First-principles data

compound, system, method, remark, electric quadrupole interaction constant C_Q(⁶⁷Zn) [MHz], EFG asymmetry parameter η
a-GaZnO (Ga:Zn = 1:2), "Zn atom (bonded to 4 O; 3.68 Å from the defect) at an O vacancy holding two H (charge +2; as one H on metal and a hydroxyl; the missing O was bonded to 1 Ga and 3 Zn; nearest metals Ga at 1.7 Å, Zn at 2.1 Å, Zn at 2.3 Å, Zn at 2.9 Å and Ga at 3.4 Å)", DFT (r2SCAN), such values missed their lab check; a learned potential made the glass, 29.6, 0.61